Simulation summary

Mn2 on S-deficient monolayer MoS2 (freestanding, one S vacancy per 16 top S sites), lowest-energy structure found, unreacted with the surface by rev-vdW-DF2 (remark: the same calculation in r2SCAN+rVV10 missed its lab check; each separated part has a vacancy of its own; the flat form isn't level) → binding energy per atom against isolated adatoms (positive if bound) -0.88 eV, energy to detach one atom as an isolated adatom -1.76 eV
ordinary Si-Si bond with an additional fluorine atom close to the interface between SiO2 and fully relaxed Si0.25Ge0.75(001), at a depth of 0.7 Å in the Si0.25Ge0.75 from interface 2 by HISS (remark: one site in one model; the passivant doesn't stay bonded at the defect; the defect moves or rebonds away from this site; not checked against measurements) → binding energy (positive if bound) relative to a free F atom (Fermi level at mid-gap of Si0.25Ge0.75) 4.00 eV, binding energy (positive if bound) relative to a free F atom (Fermi level at the CBM of Si0.25Ge0.75) 4.55 eV